originally adsorbate-free (001) facet of anatase TiO₂ after an uptake of 5.5 HBr per nm², removal of one surface atom as TiBr4(g), surface area of 1.28 nm² per cell; HSE06//r²SCAN+rVV10 (remark: not checked against measurements; a rebuilt layer, which a real surface needn't reach; an upper bound; the starting surface has a lower form); energy cost of removal at the easiest site found, with any ligands abstracted from the surface 1.94 eV
In₂O₃ in the amorphous phase, O atom (neighbours In at 2.13 Å (which has 5 O), In at 2.13 Å (5 O), In at 2.26 Å (6 O), In at 2.27 Å (6 O)), pristine, quenched model 5, 1 eV broadening, energies calibrated against the measured ZnO peak; r²SCAN with half a core hole (remark: not checked against measurements; a learned potential made the glass); absolute height of the 1st of 2 peaks in the oxygen K-edge absorption spectrum 1.32 Mb; σ_peak (O K-edge, 2nd of 2 peaks) 0.89 Mb